Calculated properties

* monoclinic ordered In0.625Al0.375Sb (space group #6), neutral Sb vacancy defect (site 8 of 8), cell size N_atoms = 32: r2SCAN average outward movement of the atoms coordinating the defect site -0.246 Å, maximum host-atom displacement 0.678 Å
* Re3SnS4Te4 (space group R3m): HISS average DOS within approximately ±0.4 eV of the Fermi level 0.317 states/eV per atom
* monoclinic strontium scandium bismuth oxide (Sr2ScBiO6) (space group #14), Y-for-Sr substitution, 1 out of 8: LDA (remark: doubtful: it includes the strain energy of another functional's geometry) substitution energy -1.71 eV
* orthorhombic AgBC4N2P2 (space group #35): HSE06 density 1.857 g/cm^3, mean nearest-neighbour (NN) spacing 1.453 Å, unit-cell parameter a 8.277 Å, b-axis length 9.178 Å, cell length c 6.043 Å, mean nearest-neighbor distance dNN(N) 1.152 Å